{"formula": "monoclinic hafnium oxide", "sg": "P2_1/c, monoclinic", "case": "strontium substitutional on hafnium adjacent to a sulfur substitutional on oxygen (Sr_Hf–S_O), charge 0, on the O site with 3 Hf at 2.04 to 2.14 Å, atom: S with 1 O at 1.68 Å, 5 Hf at 2.42 to 3.25 Å and 1 Sr at 2.72 Å, part of the defect", "xc": "r2SCAN ΔSCF", "remark": "such values missed their lab check, which had only other elements", "core-level S 2p binding-energy shift (relative to S on O's site at charge 0) [eV]": 2.79, "initial-state part of the S 2p shift (relative to S on O's site at charge 0) [eV]": 2.70, "final-state (screening) part of the S 2p shift (relative to S on O's site at charge 0) [eV]": 0.09}
{"formula": "step Si2H6* + Cl* → SiH3SiH2* + HCl* on Si-terminated CoSi2(111) at a pre-existing Cl coverage of 9.0 per nm²", "case": "1.12 nm² cell", "xc": "rev-vdW-DF2", "remark": "the barrier may be too high, as the path starts above the reactants' lowest state; the surface itself rearranges; the layer rearranges into a higher form than its reference, and a lower one may exist; may include a further rebuilding of the surface", "Si-H distance in the transition state (breaking bond) [Å]": 1.78, "H-Cl distance in the transition state (forming bond) [Å]": 1.64, "magnitude of the transition state's imaginary frequency (rigid slab) [cm-1]": 785, "net Bader charge on the adsorbate in the transition state [e]": -0.24, "zero-point correction to the forward barrier [eV]": -0.08}
{"formula": "a-SiO2 at a surface coverage of 4.1 OH/nm²", "case": "reaction O-H* + MgCp2 → O-Mg(C5H5)* + CpH (first ligand exchange), 1.45 nm² cell", "xc": "r2SCAN+rVV10", "remark": "one patch of a glass that a learned potential made; the reference surface relaxed to a lower form", "Hirshfeld charge of the reacting Mg atom (at the transition state) [e]": 0.47, "highest occupied level of the slab (after the step, with any gaseous product gone, relative to vacuum) [eV]": -5.92, "lowest unoccupied level of the slab (after the step, with any gaseous product gone, relative to vacuum) [eV]": -1.67, "change in the cell's outward dipole (after the step, with any gaseous product gone, from the surface before the step) [e Å]": 0.10}
{"formula": "amorphous gallium zinc oxide with an atomic Ga:Zn ratio of 5:1", "case": "Ga atom (neighbours O at 1.88, 1.92, 2.00, 2.01 and 2.03 Å; nearest metal Ga at 2.85 Å; 4.36 Å from the defect) at an O vacancy with two H 2.3 and 2.4 Å away (charge +1; as H2; the missing O was bonded to 3 Ga; the metals nearest to the vacant site are Ga at 1.7 Å, Ga at 2.6 Å, Ga at 2.8 Å, Ga at 2.9 Å and Ga at 3.4 Å)", "xc": "DFT-r2SCAN", "remark": "a learned potential made the glass; this form is never the stable one in HSE06", "net s spin on the atom (in its PAW sphere) [electrons]": 0.004, "net p spin on the atom (in its PAW sphere) [electrons]": 0.003, "net d spin on the atom (in its PAW sphere) [electrons]": 0.001}
{"formula": "2×1-reconstructed Si(100) surface with each dimer atom capped by a single hydrogen atom", "case": "reaction Si-H* + WCl5 → Si-WCl4* + HCl (ligand exchange on a hydrogen-ended surface), 1.18 nm² cell", "xc": "transition-state theory on RPBE//r2SCAN+rVV10", "remark": "not checked against measurements", "log10 of the rate of crossing the barrier in s⁻¹ (from the gas at 1 Torr, per free site, 100 °C)": -23.2, "log10 of the rate of crossing the barrier in s⁻¹ (from the gas at 1 Torr, per free site, 200 °C)": -18.3, "log10 of the rate of crossing the barrier in s⁻¹ (from the gas at 1 Torr, per free site, 300 °C)": -15.0, "log10 of the rate of crossing the barrier in s⁻¹ (from the gas at 1 Torr, per free site, 400 °C)": -12.7}
{"formula": "pristine MgO(100)", "case": "ordered monolayer of the alcohol C18H38O (R-OH → RO* + H*, R = octadecyl, H* on a surface anion), 3.25 molecules per nm², 2 per cell", "xc": "rev-vdW-DF2", "remark": "this kind of calculation missed its lab check; such changes were mostly too negative; protons moved, so the layer isn't quite the equation's product", "change in work function on coating (the step in the vacuum level, with no band bending) [eV]": 0.01}
{"formula": "adsorbed SiH3CH3 on Si-terminated NbSi2(10-12) carrying 5.2 pre-adsorbed I per nm²", "case": "1.53 nm² cell", "xc": "RPBE//rev-vdW-DF2", "remark": "the same calculation in rev-vdW-DF2 missed its lab check on clean surfaces; the surface itself rearranges; an adsorbed state may be short-lived", "adsorption energy (negative if bound) [eV]": 0.25}
{"formula": "SiH3Cl adsorbed on Co/Si-terminated CoSi(100) precovered with 1.9 (EtCp) per nm²", "case": "1.56 nm² cell", "xc": "r2SCAN+rVV10//rev-vdW-DF2", "remark": "the same calculation in rev-vdW-DF2 missed its lab check on clean surfaces; it may split as it lands; the slab's lower magnetic state isn't used", "adsorption energy (negative if bound) [eV]": -1.80}
{"formula": "AbbA–CaaC–AbbA–BaaB-stacked 4L GaS", "case": "sites lettered from the bottom, anions in capitals", "xc": "rev-vdW-DF2 with spin-orbit coupling", "remark": "not checked against measurements", "theoretical band gap [eV]": 1.75}
{"formula": "V_C close to the interface between nitrided SiO2 and the polar faces of 4H-SiC", "case": "3.2 Å into the 4H-SiC from interface 2, the C face, (000-1), of 4H-SiC against nitrided SiO2, at a site bonded to 4 Si", "xc": "DFT-HSE06", "remark": "one site in one model; includes a wider rearrangement of the stack; the carrier is trapped on other atoms nearby; involves a charge that breaks a bond of the interface's own; this method missed its lab check", "transition level above valence band of 4H-SiC (+1/0) [eV]": 1.26, "transition level below conduction band of 4H-SiC (+1/0) [eV]": 1.87, "transition level above valence band of amorphous SiO2 (+1/0) [eV]": 3.57, "transition level below conduction band of amorphous SiO2 (+1/0) [eV]": 3.90, "transition level above valence band of 4H-SiC (0/-1) [eV]": 2.48, "transition level below conduction band of 4H-SiC (0/-1) [eV]": 0.66}
{"formula": "two-dimensional PbTe monolayer with the SnS-type lattice", "case": "in a form with no polar shift, on its own relaxed lattice", "xc": "DFT-r2SCAN", "remark": "not checked against measurements; it has no polar well", "energy relative to the polar form [meV per 4-atom cell]": 0.00}
{"formula": "amorphous Ga2O3 (a-Ga2O3)", "case": "O atom (bonded to 2 Ga at 1.77 to 1.79 Å), defect-free, quenched sample 8", "xc": "r2SCAN with semicore states", "remark": "such values missed their lab check; a learned potential made the glass", "quadrupole coupling C_Q of ¹⁷O [MHz]": -5.72}
{"formula": "excess oxygen atom in a-Ni60Nb40", "case": "in one cell, at the highest saddle of the easiest endless path, with nearby atoms Ni 1.89, Nb 2.02, Nb 2.03, Ni 2.17, Nb 2.29, Nb 2.57 Å away, without zero-point energy", "xc": "PBEsol on rescaled r2SCAN geometries", "remark": "not checked against measurements; a most stable site has a host atom moved to another place, and a lower one may have been missed; an unconverged hop may be higher; for H in metallic glasses such barriers are mostly above the measured ones; a learned potential made the glass", "activation energy of diffusion [eV]": 1.80}
{"formula": "amorphous indium zinc oxide with an atomic In:Zn ratio of 2:1", "case": "O atom (bonded to 3 In and 1 Zn; 2.84 Å from the defect) at interstitial H (charge +1; as a hydroxyl; nearest metals In at 2.6 Å, In at 2.7 Å, In at 2.8 Å, In at 2.9 Å and In at 3.0 Å)", "xc": "DFT-r2SCAN", "remark": "such values missed their lab check; a learned potential made the glass; the sign means little, as η is near 1", "quadrupole coupling C_Q of ¹⁷O [MHz]": -3.14, "field-gradient asymmetry η": 0.96}
{"formula": "fluorinated monoclinic ZrO2(-111), with 18.0 F per nm²", "case": "reaction Zr(CH3)* + 3 F* → Zr vacancy + ZrF3(CH3)(g) at a top Zr atom (originally bonded to 6 F; already out on the surface, 6.4 Å from its lattice site), in a rebuilt form of the surface, 1.33 nm² cell", "xc": "r2SCAN+rVV10", "remark": "not checked against measurements; includes a rearrangement of the surface; the surface has many rebuilt forms, and lower ones may exist; the surface is metastable, as it has a lower form", "desorption energy of the etch product [eV]": 2.56}
{"formula": "hydroxylated wurtzite ZnO(0001), with 5.6 bridging OH per nm²", "case": "surface O atom (bonded to Zn, and to C of the adsorbate; accepting an H bond from O; 0.6 Å above the adsorbate-free surface's top heavy atom) beside intact adsorbed CO2, coverage 0.92 per nm²", "xc": "r2SCAN on r2SCAN+rVV10 geometries", "remark": "the slab has an unscreened polarization field; a bond of the surface opens", "Bader charge of O (ground state) [e]": -1.25, "Bader charge of O (with the core hole, counting its charge) [e]": -0.73}
{"formula": "interstitial C near the interface of Al2O3 on 4H-SiC(0001)", "case": "2.8 Å into the amorphous Al2O3 from interface 1, the Si face, (0001), of 4H-SiC against Al2O3, bonded to 1 Al + 2 O at charge +2, bonded to 2 Al + 1 H + 1 O at charge -2, Fermi level at the VBM of 4H-SiC, against graphite", "xc": "HISS", "remark": "one site in one model; its rebonding leaves an atom further out short of a bond; the defect moves or rebonds away from this site; not checked against measurements", "formation energy (charge 0) [eV]": 4.01, "formation energy (charge -1) [eV]": 6.22, "formation energy (charge -2) [eV]": 9.38}
{"formula": "osmium monosilicide (OsSi)", "sg": "Pm-3m, cubic", "case": "unsupported (111) film with a thickness of 0.42 nm, made, 5 atomic layers, both faces Si-terminated, 300 K, current along [1-21]", "xc": "PBEsol + non-self-consistent spin-orbit coupling on rescaled r2SCAN geometries", "remark": "not checked against measurements", "ballistic conductance per width [G₀/nm]": 4.90, "ballistic conductance per cross-sectional area [×10¹⁵ S/m²]": 0.896, "ratio to the bulk's ballistic conductance per area": 2.61, "ratio to the bulk's conductivity (at the same constant relaxation time)": 1.56}
{"formula": "entrance-channel complex of the gas-phase abstraction Sc(N(CH3)2)3 + CH3 ⟶ Sc(CH3NCH2)(N(CH3)2)2 + CH4", "case": "doublet", "xc": "PBE0-D3(BJ)//ωB97X-D3(BJ)", "remark": "not checked against measurements", "enthalpy at 298 K relative to the separated reactants [kJ/mol]": -77.6}
{"formula": "non-crystalline Y2O3", "case": "reaction Y-O + NH3 → Y-NH2 + H-O of one molecule with one Y-O bond, at one 2.16 Å bond picked as typical, with the attacked Y bonded to 6 O, and the leaving O to 4 Y at angles of 87°, 100° and 105° to the bond", "xc": "r2SCAN+rVV10", "remark": "a learned potential made the glass", "theoretical gap of the cell at Γ (before the molecule comes) [eV]": 4.20, "theoretical gap of the cell at Γ (with the molecule beside it, before it reacts) [eV]": 4.17}
{"formula": "amorphous Ga-Zn oxide (Ga:Zn = 2:1)", "case": "O atom (neighbours Ga at 1.86 Å (which has 5 O), Ga at 1.87 Å (5 O), Zn at 1.93 Å (4 O); 3.87 Å from the defect) at an O vacancy holding one H (charge +1; as H on metal; the missing O was bonded to 3 Ga; nearest metals Ga at 1.6 Å, Ga at 2.2 Å, Ga at 2.7 Å, Zn at 3.2 Å and Ga at 3.5 Å)", "xc": "HSE06 ΔSCF on r2SCAN geometries", "remark": "not checked against measurements; a learned potential made the glass; without the cell's charged background, about 0.2 eV higher per unit of positive charge", "core-level O 1s binding-energy shift (relative to its element's mean in the defect-free film) [eV]": -0.19}
{"formula": "Ge-N bond breaking by aqueous HCl etchant on surface-oxidized Ge nitride (surface cluster model GeF3-NHGe(OH)3)", "case": "3 further explicit waters, etchant at 1 mol/L, its parts already together, associative path", "xc": "r2SCAN-D4/SMD//B3LYP-D4", "remark": "this method missed its lab check; rough, as its top isn't a saddle", "Gibbs energy barrier at 25 °C (largest rise from the reactants or any minimum reached first) [kJ/mol]": 47.1, "log10 of the Eyring rate per bond in s⁻¹ (25 °C, 1 mol/L of preassociated etchant)": 4.5}
{"formula": "a-InGaZnO4 with each replaced O exchanged for 2 F, 7.7 per nm², starting from the bare surface", "case": "recoil ejection of InF from the surface, kick along the outward normal to the group InF as a whole with ligands that it shared with its neighbours, which has 2 In-O, 3 In-F and 1 F-Zn bonds to the surface and whose In lies 1.78 Å below the highest atom, 1.16 nm² cell at 0 K, one trajectory after a recoil of 9.486 eV, the departing fragment being the kicked atoms with any ligands that hung on them, less any that have broken away", "xc": "r2SCAN molecular dynamics", "remark": "may be off, as the trajectory didn't conserve energy well; a learned potential made the glass", "kinetic energy of the departing fragment along the normal (at 157.57 fs) [eV]": 1.04, "kinetic energy of the departing fragment along the normal (at 214.37 fs) [eV]": 0.41, "kinetic energy of the departing fragment along the normal (at 289.99 fs) [eV]": 0.38}
{"formula": "zincblende boron nitride", "case": "nickel substitutional on boron (Ni_B), charge 0, spin 3/2, about Td symmetry, nucleus: Ni with 4 N at 1.79 Å, part of the defect and with the most spin", "xc": "PBEsol on HSE06 geometries", "net spin on the atom (in its Voronoi cell) [electrons]": 1.564}
{"formula": "reaction NiCp(NO)* → Ni(NO)* + (Cp)* on Al/Ni-terminated NiAl(110) precovered with 10.7 H per nm²", "case": "0.94 nm² cell", "xc": "harmonic transition-state theory on optB88-vdW//rev-vdW-DF2", "remark": "the same calculation in rev-vdW-DF2 missed its lab check on clean surfaces' barriers; the layer rearranges into a higher form than its reference, and a lower one may exist; the barrier may be too high, as the path starts above the reactants' lowest state; the saddle has no imaginary mode on a rigid slab; may be too fast, as any rise to the separated fragments isn't counted", "log10 of the forward rate constant in s⁻¹ (200 °C)": -21.1, "log10 of the forward rate constant in s⁻¹ (300 °C)": -15.2, "log10 of the forward rate constant in s⁻¹ (400 °C)": -11.0}
{"formula": "SiH3Cl* dissociation to SiH3* + Cl* on the (110) face of Si-terminated Mo3Si carrying 3.0 CO per nm²", "case": "1.35 nm² cell", "xc": "r2SCAN+rVV10//rev-vdW-DF2", "remark": "not checked against measurements", "reaction energy (each species adsorbed separately) [eV]": 0.01}
{"formula": "amorphous In-Zn oxide (In:Zn = 1:3)", "case": "Zn atom (bonded to 4 O; 2.25 Å from the defect) at an O vacancy (charge +2; the missing O was bonded to 4 Zn; nearest metals Zn at 2.2 Å, Zn at 2.4 Å, Zn at 2.5 Å, Zn at 2.8 Å and Zn at 3.5 Å)", "xc": "LAK on r2SCAN geometries", "remark": "such values missed their lab check; a learned potential made the glass", "quadrupole coupling C_Q of ⁶⁷Zn [MHz]": 25.9}
{"formula": "amorphous In2O3", "case": "O atom (bonded to 4 In at 2.16 to 2.23 Å) (the higher in coupling of 2 such), defect-free, quenched sample 7", "xc": "LAK on r2SCAN geometries", "remark": "such values missed their lab check; a learned potential made the glass; the sign means little, as η is near 1", "quadrupole coupling C_Q of ¹⁷O [MHz]": -1.59}
{"formula": "Al(CH3)3 adsorbed on Al-terminated RuAl(100) precovered with 1.9 dmbd per nm²", "case": "1.61 nm² cell, dmbd: 2,3-dimethylbutadiene", "xc": "optB88-vdW//rev-vdW-DF2", "remark": "the same calculation in rev-vdW-DF2 missed its lab check on clean surfaces", "adsorption energy (negative if bound) [eV]": -1.19}
{"formula": "amorphous indium zinc oxide with an atomic In:Zn ratio of 1:1", "case": "Zn atom (neighbours O at 1.95, 2.02 and 2.02 Å; H at 1.60 Å; nearest metal Zn at 2.77 Å; 1.6 Å from the defect) at an O vacancy holding one H (charge +1; as H on metal; the missing O was bonded to 1 In and 2 Zn; nearest metals Zn at 1.8 Å, Zn at 1.9 Å, In at 2.4 Å, In at 3.4 Å and Zn at 3.5 Å)", "xc": "DFT-r2SCAN", "remark": "such values missed their lab check; a learned potential made the glass", "quadrupole coupling C_Q of ⁶⁷Zn [MHz]": -16.9, "field-gradient asymmetry η": 0.16}
{"formula": "the aqueous conversion of [Sr(C6H5O2)(H2O)7]⁺ (square antiprismatic, singlet, ligand bound by 1 phenolic O, protonated at phenolic O) to [Sr(C6H5O2)(H2O)5]⁺ (pentagonal bipyramidal, singlet, ligand bound by 1 phenolic O and 1 phenolic OH, protonated at coordinated phenolic O)", "case": "balanced by liquid water; ligand, in any protonation state: catecholate", "xc": "LC-ωPBE-D3(BJ)/SMD//B3LYP-D4 with no outer waters", "remark": "not checked against measurements", "standard Gibbs energy change at 25 °C [kJ/mol]": -8.7}
{"formula": "m-zirconia", "case": "silicon substitutional on zirconium adjacent to a silicon substitutional on zirconium (Si_Zr–Si_Zr), charge -1, spin 1/2, about C1 symmetry, nucleus: Si with 4 O at 1.64 to 1.67 Å, part of the defect, 5.87 Å from the atom with the most spin", "xc": "DFT-HSE06", "remark": "this charge is never the stable one", "net spin on the atom (in its Voronoi cell) [electrons]": 0.000}